## ThTiSi3 (space group P63/mmc)
r2SCAN results
theoretical bandgap energy: 0.00 eV